{"formula": "Mg3Sr", "sg": "P63/mmc", "case": "+1.5% biaxial strain in the (0001) plane", "xc": "DFT-PBE", "remark": "doubtful", "strain-induced change in total energy [meV atom⁻¹]": 1.181}